With HSE06+D3(BJ), we obtain for H2GaBr5 in P1 a lowest ω_opt(Γ) (< 0 if imaginary) of 33.82 1/cm.
With HSE06, we obtain for ZrPt2S2Te4 in P3m1 (at 1 GPa) a calculated energy band gap of 0.0 eV.
With HSE06+D3(BJ), we obtain for O8PtSSe in No. 8 (under biaxial strain of +0.8% in the (010) plane) a calculated energy band gap of 3.6 eV.
Calculations on Sc4PN3 in Pm-3m with PBEsol yield a calculated energy band gap of 0.0 eV.